Calculated properties

[vdW-DF2] ZnEt2 adsorbed on bare cubic TaN(100), distorted, coverage 0.65 per nm², intact (remark: the thin slab distorts; the surface is metastable, as it has a lower form): shortest bond from adsorbate Zn to surface Ta = 3.24 angstrom